First-principles data

PBEsol ΔSCF on r2SCAN geometries gives an Al atom (bonded to 5 O at 1.81 to 1.95 Å; bonded to the added O; 3.0 Å into the amorphous Al2O3 from the electrode's outer plane) at interstitial O (1.3 Å outside the electrode's outer plane) in a stack of amorphous Al2O3 between W(110) electrodes with 6.2 more O per nm² (remark: atoms' shifts narrowly missed their lab check; one small model of the interface; the stack has a lower, rebuilt form; the oxide's binding energies are probably too high) an Al 2p CEBE (zero at EF, scale calibrated to one measured line) of 75.42 eV.